First-principles data

Within DFT-r2SCAN, CuGa2PSeS (C2221) is found to have a directionally averaged hole effective mass (harmonic mean) of 0.339 mₑ, an arithmetic mean of the Voigt and Reuss shear moduli of 41.01 GPa, a polycrystalline Young's modulus (Hill) of 105.2 GPa, an enthalpy of mixing ΔH_mix from the I4̄m2 end members CuGa₂PSe₂ and CuGa₂PS₂ of -0.344 meV per atom, a Poisson's ratio from the Hill-averaged bulk and shear moduli of 0.282 and a longitudinal sound velocity vl (polycrystalline) of 5.346 km s⁻¹.

Within MS2, a free-standing 2D crystal of PoBiBr (No. 156) (2 layers) is found to have a directionally averaged hole effective mass (harmonic mean) of 0.945 mₑ.

Within DFT-PBEsol, Zr₂Pd₂InBi intermetallic (No. 122) is found to have a directionally averaged hole effective mass (harmonic mean) of 0.625 mₑ.

Within DFT-PBEsol, a free-standing 2D crystal of Nb₂Mo₂O₁₁ (niobium molybdenum oxide) (No. 166) (2 layers) (remark: doubtful) is found to have a directionally averaged hole effective mass (harmonic mean) of 1.481 mₑ.

A free-standing 2D crystal of alpha-SnSe (2 layers) was studied in rev-vdW-DF2, where its directionally averaged hole effective mass (harmonic mean) equals 0.177 mₑ.

Within TASK, MgZnS₂ (magnesium zinc sulfide) (No. 8) is found to have a directionally averaged hole effective mass (harmonic mean) of 0.657 mₑ.

Within DFT-r2SCAN, Al₅GaS₆ (aluminum gallium sulfide) (No. 8) is found to have a directionally averaged hole effective mass (harmonic mean) of 1.158 mₑ.

Bi₂SeS₃ (No. 8) was studied in rev-vdW-DF2, where its directionally averaged hole effective mass (harmonic mean) equals 0.322 mₑ and its enthalpy of mixing ΔH_mix from the C2/m end members BiSe₂ and BiS₂ equals 2.955 meV per atom.

Within r²SCAN+D3(BJ), Ga₆AlInSe₄S₄ (No. 8) is found to have a directionally averaged hole effective mass (harmonic mean) of 0.390 mₑ.

Within DFT-r2SCAN, CaAg₂Se₂ (calcium silver selenide) (No. 164) is found to have a directionally averaged hole effective mass (harmonic mean) of 0.631 mₑ.

Within DFT-PBEsol, Ba₂OHI (No. 12) is found to have a directionally averaged hole effective mass (harmonic mean) of 2.016 mₑ, an arithmetic mean of the Voigt and Reuss shear moduli of 13.61 GPa, a polycrystalline Young's modulus (Hill) of 35.21 GPa, a Poisson's ratio from the Hill-averaged bulk and shear moduli of 0.293 and a longitudinal sound velocity vl (polycrystalline) of 3.032 km s⁻¹.

Sc₃AlAs₄S₁₆ (No. 82) was studied in DFT-r2SCAN, where its directionally averaged hole effective mass (harmonic mean) equals 2.227 mₑ.

TaNb₃Sn₂O₁₂ (tantalum niobium tin oxide) (No. 1) was studied in r²SCAN+D3(BJ), where its directionally averaged hole effective mass (harmonic mean) equals 0.999 mₑ and its enthalpy of mixing ΔH_mix from the C2/c end members Ta₂SnO₆ and Nb₂SnO₆ equals 0.167 meV per atom.

Within DFT-PBEsol, Cs₂K₂SnGeF₁₂ (No. 5) (remark: doubtful) is found to have a directionally averaged hole effective mass (harmonic mean) of 9.072 mₑ.

A sheet of In2TeSe (Cm) (4 layers) was studied in r²SCAN+D4, where its directionally averaged hole effective mass (harmonic mean) equals 0.720 mₑ.

Pb4Sn2Te5Se (C2/m) was studied in WC (remark: doubtful), where its directionally averaged hole effective mass (harmonic mean) equals 0.095 mₑ.

Li2TlICl2 (I-42m) was studied in DFT-r2SCAN, where its directionally averaged hole effective mass (harmonic mean) equals 1.191 mₑ and its enthalpy of mixing ΔH_mix from the P4̄m2 end members Li₂TlI₃ and Li₂TlCl₃ equals 1.647 meV per atom.

Within rVV10, ZrBrCl (No. 160) is found to have a directionally averaged hole effective mass (harmonic mean) of 0.684 mₑ.

Within r²SCAN-L, AuGaSe₂ (gold gallium selenide) (No. 121) is found to have a directionally averaged hole effective mass (harmonic mean) of 0.586 mₑ.

Within rev-vdW-DF2, Si₂SeS (No. 1) is found to have a directionally averaged hole effective mass (harmonic mean) of 0.909 mₑ and an enthalpy of mixing ΔH_mix from the Cmc21 end members SiSe and SiS of 1.370 meV per atom.

Within r²SCAN+rVV10, Pb₃GeSe₄ (No. 6) is found to have a directionally averaged hole effective mass (harmonic mean) of 0.391 mₑ, an arithmetic mean of the Voigt and Reuss shear moduli of 12.72 GPa, a polycrystalline Young's modulus (Hill) of 32.62 GPa, a largest normal-mode wavenumber at the simulation cell's Brillouin-zone center of 216.7 cm⁻¹, an enthalpy of mixing ΔH_mix from the R3̄m end members GeSe and PbSe of 23.33 meV per atom and a Poisson's ratio from the Hill-averaged bulk and shear moduli of 0.283.

Pt₄SeS₃O₁₆ (No. 44) was studied in DFT-r2SCAN, where its directionally averaged hole effective mass (harmonic mean) equals 2.889 mₑ.

Within r²SCAN+D3(BJ), a sheet of WMoSSe3 (P21/m) (1 layer) is found to have a directionally averaged hole effective mass (harmonic mean) of 0.509 mₑ.

Within DFT-r2SCAN, PbGeO₄ (No. 30) (remark: doubtful) is found to have a directionally averaged hole effective mass (harmonic mean) of 2.270 mₑ.